Simulation summary

compound, symmetry, theory, result
Ta₅Ga₁₃, "Cmmm, #65", r²SCAN, calculated E_g (with SOC) 0.00 eV
Y2Cu5Zn5, Pmmm, r²SCAN, "absorption cross section per particle volume (C_abs/V) for a small sphere immersed in water, 400 to 700 nm 30 μm²/μm³; absorption cross section per particle volume (C_abs/V) for a small sphere immersed in water, 700 to 1350 nm 3.1 μm²/μm³"